Calculated properties

Compound & Space group & Theory & Mean distance from the Cs site to its 6 nearest neighbours [Å] \\
\hline
CsAuO2 & C2/m & hybrid DFT (HSE06) & 3.056 \\